| crystal | space group | system | theory | remark | result |
|---|---|---|---|---|---|
| pyrite CuTe2 | - | relaxed using the r2SCAN functional | LAK + Boltzmann transport with a constant mean free path | the same calculation in r2SCAN missed its lab check | ordinary RH (295 K, B → 0) 1.29 ×10⁻¹⁰ m³/C |
| Ca5Pt2 | C2/c, No. 15 | r2SCAN-relaxed structure, b < c < a | HSE06 + Boltzmann transport with a constant mean free path | the same calculation in r2SCAN missed its lab check | ordinary RH at 295 K (low-field limit, directional average, negative if electron-like) -4.75 ×10⁻¹⁰ m³/C |
| CuLaSi | P6_3/mmc, No. 194 | relaxed using the r2SCAN functional | LAK + Boltzmann transport with a constant relaxation time | the same calculation in r2SCAN missed its lab check on Hall coefficients for a constant mean free path; the mean Hall coefficient's sign depends on the scattering that is assumed; so anisotropic that a polycrystal's value can lie far from the mean | ordinary Hall coefficient R0 at 295 K in a weak field parallel to a (negative for electron-like carriers) 8.57 ×10⁻¹⁰ m³/C; normal Hall coefficient at 295 K in a weak magnetic field parallel to c (negative for n-type conduction) 23.2 ×10⁻¹⁰ m³/C; ordinary RH at 295 K (low-field limit, directional average, negative if electron-like) 13.4 ×10⁻¹⁰ m³/C |
| anti-CdI2-type OTi2 | - | relaxed using the r2SCAN functional | PBEsol + Boltzmann transport with a constant relaxation time | the same calculation in r2SCAN missed its lab check on Hall coefficients for a constant mean free path; a component's sign depends on the scattering that is assumed | ordinary Hall coefficient R0 at 295 K in a weak field parallel to a (negative for electron-like carriers) -4.75 ×10⁻¹⁰ m³/C; normal Hall coefficient at 295 K in a weak magnetic field parallel to c (negative for n-type conduction) -2.79 ×10⁻¹⁰ m³/C; ordinary RH at 295 K (low-field limit, directional average, negative if electron-like) -4.10 ×10⁻¹⁰ m³/C |
| L12 Ir3Ti | Pm-3m, No. 221 | relaxed using the r2SCAN functional | r2SCAN + SOC + Boltzmann transport with a constant relaxation time | the same calculation in r2SCAN missed its lab check on Hall coefficients for a constant mean free path | ordinary RH (295 K, B → 0) 1.62 ×10⁻¹⁰ m³/C |
| L12 Ir3Sc | - | relaxed using the r2SCAN functional | PBEsol + Boltzmann transport with a constant relaxation time | the same calculation in r2SCAN missed its lab check on Hall coefficients for a constant mean free path | ordinary RH (295 K, B → 0) 1.28 ×10⁻¹⁰ m³/C |
| Pt3Ge | I4/mcm | r2SCAN structure | r2SCAN + SOC + Boltzmann transport with a constant relaxation time | the same calculation in r2SCAN missed its lab check on Hall coefficients for a constant mean free path; the lattice has imaginary phonons at 295 K in one or more functionals | ordinary Hall coefficient R0 at 295 K in a weak field parallel to a (negative for electron-like carriers) -12.5 ×10⁻¹⁰ m³/C; normal Hall coefficient at 295 K in a weak magnetic field parallel to c (negative for n-type conduction) 5.69 ×10⁻¹⁰ m³/C; ordinary RH at 295 K (low-field limit, directional average, negative if electron-like) -6.44 ×10⁻¹⁰ m³/C |
| Cu8Rb3Se6 | C2/m, No. 12 | r2SCAN-relaxed structure, b < c < a | HSE06 + Boltzmann transport with a constant mean free path | the same calculation in r2SCAN missed its lab check; so anisotropic that a polycrystal's value can lie far from the mean; numerically unsure, as it hardly conducts in one direction | ordinary RH at 295 K (low-field limit, directional average, negative if electron-like) 6.65 ×10⁻¹⁰ m³/C |
| AuGeLa | P6_3mc, No. 186 | relaxed using the r2SCAN functional | HSE06 + Boltzmann transport with a constant relaxation time | the same calculation in r2SCAN missed its lab check on Hall coefficients for a constant mean free path; the mean Hall coefficient's sign depends on the scattering that is assumed; so anisotropic that a polycrystal's value can lie far from the mean | ordinary Hall coefficient R0 at 295 K in a weak field parallel to a (negative for electron-like carriers) 98.1 ×10⁻¹⁰ m³/C; normal Hall coefficient at 295 K in a weak magnetic field parallel to c (negative for n-type conduction) 114 ×10⁻¹⁰ m³/C; ordinary RH at 295 K (low-field limit, directional average, negative if electron-like) 104 ×10⁻¹⁰ m³/C |
| NbSe3 | P21/m | r2SCAN structure, axes b < a < c | HSE06 + Boltzmann transport with a constant relaxation time | the same calculation in r2SCAN missed its lab check on Hall coefficients for a constant mean free path; without dispersion, so weakly bound layers or chains may lie too far apart; so anisotropic that a polycrystal's value can lie far from the mean; numerically unsure, as it hardly conducts in one direction | ordinary RH at 295 K (low-field limit, directional average, negative if electron-like) -33.8 ×10⁻¹⁰ m³/C |
| AgLaMg | P-62m, No. 189 | relaxed using the r2SCAN functional | PBEsol + Boltzmann transport with a constant mean free path | the same calculation in r2SCAN missed its lab check | ordinary Hall coefficient R0 at 295 K in a weak field parallel to a (negative for electron-like carriers) -0.242 ×10⁻¹⁰ m³/C; normal Hall coefficient at 295 K in a weak magnetic field parallel to c (negative for n-type conduction) 6.56 ×10⁻¹⁰ m³/C; ordinary RH at 295 K (low-field limit, directional average, negative if electron-like) 2.03 ×10⁻¹⁰ m³/C |
| Au3GeSr | P4/nmm, No. 129 | relaxed using the r2SCAN functional | r2SCAN + SOC + Boltzmann transport with a constant relaxation time | the same calculation in r2SCAN missed its lab check on Hall coefficients for a constant mean free path | ordinary Hall coefficient R0 at 295 K in a weak field parallel to a (negative for electron-like carriers) -1.68 ×10⁻¹⁰ m³/C; normal Hall coefficient at 295 K in a weak magnetic field parallel to c (negative for n-type conduction) 0.111 ×10⁻¹⁰ m³/C; ordinary RH at 295 K (low-field limit, directional average, negative if electron-like) -1.08 ×10⁻¹⁰ m³/C |
| Au2Ga2Sr | P4/nmm, No. 129 | relaxed using the r2SCAN functional | PBEsol + Boltzmann transport with a constant relaxation time | the same calculation in r2SCAN missed its lab check on Hall coefficients for a constant mean free path; the mean Hall coefficient's sign depends on the scattering that is assumed; so anisotropic that a polycrystal's value can lie far from the mean | ordinary Hall coefficient R0 at 295 K in a weak field parallel to a (negative for electron-like carriers) -0.351 ×10⁻¹⁰ m³/C; normal Hall coefficient at 295 K in a weak magnetic field parallel to c (negative for n-type conduction) -1.12 ×10⁻¹⁰ m³/C; ordinary RH at 295 K (low-field limit, directional average, negative if electron-like) -0.609 ×10⁻¹⁰ m³/C |
| TlMo6S8 | R-3 | r2SCAN structure | HSE06 + Boltzmann transport with a constant relaxation time | the same calculation in r2SCAN missed its lab check on Hall coefficients for a constant mean free path | ordinary Hall coefficient R0 at 295 K in a weak field parallel to a (negative for electron-like carriers) -19.9 ×10⁻¹⁰ m³/C; normal Hall coefficient at 295 K in a weak magnetic field parallel to c (negative for n-type conduction) -12.0 ×10⁻¹⁰ m³/C; ordinary RH at 295 K (low-field limit, directional average, negative if electron-like) -17.3 ×10⁻¹⁰ m³/C |
| LaNiSn | Pnma, No. 62 | r2SCAN-relaxed structure, b < c < a | HSE06 + Boltzmann transport with a constant mean free path | the same calculation in r2SCAN missed its lab check | ordinary Hall coefficient R0 at 295 K in a weak field parallel to a (negative for electron-like carriers) 5.71 ×10⁻¹⁰ m³/C; ordinary RH at 295 K (H ∥ b, low-field limit, negative if electron-like) 4.85 ×10⁻¹⁰ m³/C; normal Hall coefficient at 295 K in a weak magnetic field parallel to c (negative for n-type conduction) 0.046 ×10⁻¹⁰ m³/C; ordinary RH at 295 K (low-field limit, directional average, negative if electron-like) 3.53 ×10⁻¹⁰ m³/C |
| AlPtY | Pnma, No. 62 | r2SCAN-optimized geometry with lattice parameters b < a < c | r2SCAN + SOC + Boltzmann transport with a constant mean free path | the same calculation in r2SCAN missed its lab check; the mean Hall coefficient's sign depends on the scattering that is assumed | ordinary Hall coefficient R0 at 295 K in a weak field parallel to a (negative for electron-like carriers) 0.544 ×10⁻¹⁰ m³/C; ordinary RH at 295 K (H ∥ b, low-field limit, negative if electron-like) -2.56 ×10⁻¹⁰ m³/C; normal Hall coefficient at 295 K in a weak magnetic field parallel to c (negative for n-type conduction) 1.47 ×10⁻¹⁰ m³/C; ordinary RH at 295 K (low-field limit, directional average, negative if electron-like) -0.184 ×10⁻¹⁰ m³/C |